We ran DFT-PBE on Sr2HfRuO6 (P4/mmm) (at 2.5 GPa) and found that its unit-cell parameter a is 4.023 Å, its c is 8.093 Å, its density is 6.984 g cm⁻³, its average nearest-neighbor distance is 2.164 Å, its shortest bond length from Sr to its first coordination sphere is 2.809 Å and its maximum first-shell Sr–neighbour separation r_max is 2.898 Å.

We ran DFT (LDA) on orthorhombic PdCoSi2 (Pmc21, No. 26) and found that its mean density of states in a window of roughly ±0.2 eV centred on EF is 0.285 states/eV per atom.

We ran DFT (r2SCAN) on CoRh4Al5 (P4/m) and found that its mean density of states in a window of roughly ±0.2 eV centred on EF is 0.284 states/eV per atom.

We ran DFT-PBE on tetragonal SnAuNi2 (P4/mmm, No. 123) (remark: doubtful) and found that its relative energy vs. Fm-3m ordering is 16.06 meV atom⁻¹.

We ran rev-vdW-DF2 on tetragonal ordered MnS0.5Se0.5 (P4mm, No. 99) (remark: doubtful) and found that its magnetic moment per atom is 0.66 Bohr magnetons per atom.

We ran DFT-PBE on cubic RuCaO3 (Pm-3m, No. 221) (using the CaSnO3 cell parameters) and found that its average nearest-neighbor distance is 2.202 Å and its ⟨d⟩ from the Ru site to its 6 NNs is 2.033 Å.

We ran DFT-PBE on CuO (P42/mmc) (+1.5% biaxial strain in the (001) plane) and found that its strain perpendicular to the (001) plane is -1.023 %.

We ran DFT-PBEsol on InGaAl2O6 (R3) and found that its formation energy is -2.44 eV/atom.

We ran LAK on hexagonal NbTiB4 (P6/mmm, No. 191) and found that its mean density of states in a window of roughly ±0.2 eV centred on EF is 0.246 states/eV per atom.

When orthorhombic Co2P (Pnma, No. 62) ([001] axis strained by -2.25%, remaining dimensions unchanged) is calculated with DFT-PBEsol, the average nearest-neighbor distance is 2.131 Å, the shortest bond length from P to its first coordination sphere is 2.095 Å and the maximum first-shell P–neighbour separation r_max is 2.481 Å.

When trigonal ordered Ga0.875Al0.125Sb (P3m1, No. 156) is calculated with PET-OMAD-S (machine-learned potential), the bulk elastic modulus is 48 GPa.

We ran DFT (r2SCAN) on Pb3Si5 (R3m) (remark: doubtful: it includes the strain energy of another functional's geometry) and found that its formation energy is 0.39 eV/atom.

When tetragonal Ti2HfBa3O9 (P4/mmm, No. 123) is calculated with DFT (r2SCAN), the formation energy is -3.54 eV/atom.

We ran DFT-PBE on monoclinic Hg5CdSe6 (Pm, No. 6) and found that its ⟨d⟩ from the Se site to its 4 NNs is 2.707 Å.

When TiTaCo6 (P4/mmm) (+4.5% biaxial strain in the (100) plane) is calculated with DFT-PBEsol, the magnetic moment per atom is 0.56 Bohr magnetons per atom.

We ran PET-OMat-S (machine-learned potential) on monoclinic PdPtSi2 (P21/m, No. 11) (+1.2% strain applied along the [001] axis) and found that its E_strained − E_unstrained is 1.227 meV atom⁻¹ and its uniaxial stress σ (positive in tension) is 2.076 GPa.